{"formula": "W2Se3Te", "sg": "Pmm2", "case": "V substituting for W (site 1 of 4), 1 in 8", "xc": "HSE", "calculated width of the largest electronic gap close to EF [eV]": 1.013, "calculated E_gap (HOMO-LUMO) [eV]": 0.000}
{"formula": "tetragonal Mg₂Rh₅GaB₂", "sg": "P4/mbm, tetragonal", "case": "Al-for-B substitution, 1-in-8 replacement", "xc": "r²SCAN", "mean density of states in a window of roughly ±0.4 eV centred on EF [states/eV per atom]": 0.275}
{"formula": "cubic Nb₂VMo", "sg": "Fm3̄m, cubic", "xc": "r²SCAN", "mean density of states in a window of roughly ±0.4 eV centred on EF [states/eV per atom]": 1.215}
{"formula": "Ba2Mg4GaSn3", "sg": "P-4m2", "xc": "r²SCAN", "mean density of states in a window of roughly ±0.4 eV centred on EF [states/eV per atom]": 0.339}
{"formula": "trigonal Hf₈C₃N₃S₂", "sg": "P3̄m1, trigonal", "case": "neutral N monovacancy (site 2 of 2), pure-element reservoirs, 48-atom supercell", "xc": "GGA-PBEsol", "formation enthalpy [eV]": 3.46}
{"formula": "KTaO3", "sg": "C2/c", "case": "Ca substituting for K, 1 in 8", "xc": "GGA-PBEsol", "net spin magnetic moment per cell [μB]": 1, "highest spin magnetic moment among all atomic sites [μB]": 0.183}
{"formula": "hexagonal CaMgCu(101̄0)", "sg": "P6̄2m, hexagonal", "case": "thickness t = 19.5 Å", "xc": "vdW-DF3-opt1", "calculated energy band gap [eV]": 0.00}
{"formula": "cubic Mg₂Rh₆C(111)", "sg": "Fm3̄m, cubic", "case": "thickness t = 9.0 Å", "xc": "r2SCAN+D3(BJ)", "work function Φ [eV]": 4.67}